First-principles data

crystal; space group; case; theory; remark; binding energy to the dislocation in charge state -1 (positive = attractive) [eV]
cubic Si; #227; V replacing Si at a full screw dislocation, Burgers vector 1/2⟨110⟩, line along ⟨110⟩, core structure: glide set, reconstructed with a double period, one defect per 15.4 Å of line; dielectric-dependent r2SCAN hybrid on r2SCAN geometries; the same calculation in r2SCAN missed its lab check; 0.94